Compound & Case & Functional & Remark & Result \\
\hline
clean TiN(100) & reaction RuO4 → RuO3* + O* at a full inhibitor layer of butylamine (bound by BuNH2 → C4H10N* + ½ H2; 5.6 per nm²), 1.78 nm² cell, gas at 10 Pa & transition-state theory on r2SCAN+rVV10 & not checked against measurements; an unconfirmed saddle; other bonds change too; the inhibitors move aside, over an unknown barrier; with estimated vibrations & log10 of the reverse rate constant in s⁻¹ (250 °C) 11.7; log10 of the reaction probability per collision (250 °C) 0.0 \\
W(110) (clean surface) & reaction HfI4 → HfI3* + I*, 1.13 nm² cell, gas at 10 Pa & transition-state theory on rev-vdW-DF2//r2SCAN+rVV10 & this method missed its lab check on sticking probabilities; other bonds change too & log10 of the reverse rate constant in s⁻¹ (250 °C) 10.0 \\